{"compound": "monoclinic I6In3NaTl2", "space_group": "C2/m, monoclinic", "method": "r2SCAN+rVV10", "Bader partial charge averaged over Na sites [e]": 0.86, "Bader partial charge averaged over Tl sites [e]": 0.58, "Bader partial charge averaged over In sites [e]": 0.63, "Bader partial charge averaged over I sites [e]": -0.65}
{"compound": "LiGaGe-type LiSbZn", "method": "DFT (r2SCAN)", "Bader partial charge averaged over Li sites [e]": 0.89, "Bader partial charge averaged over Zn sites [e]": 0.12, "Bader partial charge averaged over Sb sites [e]": -1.01}
{"compound": "tetragonal HgK2S4Ti", "space_group": "I-4, tetragonal", "method": "r2SCAN+rVV10", "Bader partial charge averaged over K sites [e]": 0.84, "Bader partial charge averaged over Hg sites [e]": 0.59, "Bader partial charge averaged over Ti sites [e]": 1.81, "Bader partial charge averaged over S sites [e]": -1.02}
{"compound": "Ag2VO3F", "space_group": "P21/c", "method": "DFT (r2SCAN)", "Bader partial charge averaged over Ag sites [e]": 0.76, "Bader partial charge averaged over V sites [e]": 2.29, "Bader partial charge averaged over O sites [e]": -1.02, "Bader partial charge averaged over F sites [e]": -0.76}
{"compound": "hexagonal AsHZr", "space_group": "P-6m2, hexagonal", "method": "DFT (r2SCAN)", "Bader partial charge averaged over Zr sites [e]": 1.82, "Bader partial charge averaged over As sites [e]": -1.27, "Bader partial charge averaged over H sites [e]": -0.55}
{"compound": "trigonal B2BiFO4", "space_group": "P32, trigonal", "method": "DFT (r2SCAN)", "Bader partial charge averaged over Bi sites [e]": 2.11, "Bader partial charge averaged over B sites [e]": 2.45, "Bader partial charge averaged over O sites [e]": -1.53, "Bader partial charge averaged over F sites [e]": -0.87}
{"compound": "Zr2Ni2GaBi", "space_group": "I-42d", "method": "DFT (r2SCAN)", "Bader partial charge averaged over Zr sites [e]": 1.55, "Bader partial charge averaged over Ni sites [e]": -1.08, "Bader partial charge averaged over Ga sites [e]": -0.34, "Bader partial charge averaged over Bi sites [e]": -0.61}
{"compound": "monoclinic Co5Cr", "space_group": "Cm, monoclinic", "method": "DFT (r2SCAN)", "Bader partial charge averaged over Cr sites [e]": 0.61, "Bader partial charge averaged over Co sites [e]": -0.12}
{"compound": "cubic Ge6Lu4Ru7", "space_group": "Im-3m, cubic", "method": "DFT (r2SCAN)", "Bader partial charge averaged over Lu sites [e]": 1.67, "Bader partial charge averaged over Ru sites [e]": -0.62, "Bader partial charge averaged over Ge sites [e]": -0.39}
{"compound": "rhombohedral AlBBa2Pd6", "space_group": "R-3m, rhombohedral", "method": "DFT (r2SCAN)", "Bader partial charge averaged over Ba sites [e]": 1.26, "Bader partial charge averaged over Pd sites [e]": -0.66, "Bader partial charge averaged over Al sites [e]": 1.40, "Bader partial charge averaged over B sites [e]": 0.04}
{"compound": "V2IrB2", "space_group": "Pnnm", "method": "DFT (r2SCAN)", "Bader partial charge averaged over V sites [e]": 1.22, "Bader partial charge averaged over Ir sites [e]": -1.02, "Bader partial charge averaged over B sites [e]": -0.72}
{"compound": "tetragonal CaIr2Si2", "space_group": "I4/mmm, tetragonal", "method": "DFT (r2SCAN)", "Bader partial charge averaged over Ca sites [e]": 1.42, "Bader partial charge averaged over Ir sites [e]": -1.57, "Bader partial charge averaged over Si sites [e]": 0.86}